low-density a-InGaZnO4 model with ρ = 5.24 g·cm⁻³, O atom (bonded to 2 Ga and 1 Zn; 2.66 Å from the defect) at interstitial H (charge +1; as a hydroxyl; nearest metals Zn at 2.5 Å, Zn at 2.5 Å, In at 2.8 Å, In at 2.8 Å and Ga at 2.9 Å) / HSE06 on r²SCAN geometries (remark: such values missed their lab check; a learned potential made the glass; includes a lasting rearrangement of the glass) / ¹⁷O quadrupolar coupling constant C_Q: -6.70 MHz